Q: What does PBE give for InAl2P3 (P3m1)?
A: The transverse speed of sound in a polycrystal is 3.587 km/s and the elastic Debye temperature is 419.6 K.